Simulation summary

crystal & space group & method & high-frequency relative permittivity & n & birefringence & below-gap reflectance & electronic polarizability α$_{e}$ [Å³ per formula unit] \\
\hline
AgHgVO4 & C2 & HSE06 & 4.52 & 2.13 & 0.109 & 0.130 & 12.8 \\